With DFT-r2SCAN, we obtain for Hf$_{2}$MnFe (space group P4/mmm) a mean Bader atomic volume of hafnium of 15.6 Å^3, a mean Bader atomic volume of manganese of 18.0 Å^3 and a mean Bader atomic volume of iron of 18.4 Å^3. With DFT-r2SCAN, we obtain for FeRhIr$_{2}$ (space group Pmm2) a mean Bader atomic volume of iron of 9.8 Å^3, a mean Bader atomic volume of rhodium of 14.1 Å^3 and a mean Bader atomic volume of iridium of 15.4 Å^3.